DFT-r2SCAN gives Ag$_{5}$(AsO$_{4}$)$_{2}$ (P$\bar{4}$) a calculated density of 6.07 g/cm³, a ΔE vs. competing phases of 21 meV/atom, a cohesive energy of the solid of 3.60 eV per atom and a density of states at the Fermi energy of 0.36 per eV per atom.